Simulation summary

formula & symmetry & case & method & remark & result & experimental value \\
\hline
Hf4PdGa & P4/mcc & In substituting for Pd, 1 in 4 & r²SCAN & - & lattice parameter along the a axis 6.701 Å; length of lattice vector c 5.318 Å; average bond length at the dopant site (10 nearest neighbors) 2.869 Å; atomic volume change ΔΩ/Ω_0 1.658 % & - \\
BaCuBSe3 & C2/m & - & r²SCAN & - & E_f -0.89 eV atom⁻¹ & - \\
Cu3Au-type MnPt3 & - & - & LDA & - & density of electronic states g(E) within roughly 0.4 eV on either side of the Fermi level 0.873 states/eV per atom; spin polarisation near the Fermi level 43.20 %; largest single-site spin moment (m_max) 3.643 μ_B; magnetocrystalline anisotropy per atom (positive favours an easy axis over an easy plane) 0.000 meV/atom; magnetocrystalline anisotropy constant K (K > 0 for an easy axis) 0.000 MJ/m³; orbital magnetic moment μ_L of the most magnetic species 0.029 μ_B & ordered moment 3.72 μB (for Mn, Mn site, incompletely ordered alloy, polarized neutron diffraction) \\
hexagonal perovskite Ba5Ta4O15 & - & sodium at the barium position (Na_Ba) (site 1 of 3), 1 in 5 & HLE17 & doubtful & total spin moment per cell 0.996 μ_B & - \\
MnNi6Ga & P4/mmm, no. 123 & chromium at the manganese position (Cr_Mn), 1 in 4 & PBEsol+DMFT & - & long-time d-shell moment in the paramagnet (maximum over sites) 3.355 μ_B; largest instantaneous d-shell magnetic moment 3.559 μ_B & - \\
Nb5Si3 & I4/mcm, no. 140 & gold at the niobium position (Au_Nb) (11-fold site), 5% Au & r2SCAN+SOC & - & density of electronic states g(E) within roughly 0.4 eV on either side of the Fermi level 0.392 states/eV per atom & - \\
La8As4PSe3 & R-3m, no. 166 & yttrium at the lanthanum position (Y_La) (next to 3 As and 3 Se), 1 in 16 & AM05 & - & density of electronic states g(E) within roughly 0.4 eV on either side of the Fermi level 0.353 states/eV per atom & - \\
GdMnSi & P4/nmm & As substituting for Si, 1 in 8 & HISS & - & density of electronic states g(E) within roughly 0.4 eV on either side of the Fermi level 0.416 states/eV per atom; spin polarisation near the Fermi level -23.17 %; total spin moment per cell 93.2 μ_B; largest single-site spin moment (m_max) 7.384 μ_B & - \\